[Cu(H2PO4)2(H2O)]⁻ anion in water, trigonal planar, singlet, ligand bound by 2 phosphoryl O, protonated at phosphoryl O ×4; ligand, in any protonation state: phosphate; ωB97M-V/SMD//B3LYP-D4 with no outer waters; IAO partial charge of Cu 0.74 e; mean q_IAO per H2PO4 ligand -0.90 e; IAO-derived charge of the aquo ligand 0.06 e; q_IAO(most positive H) 0.435 e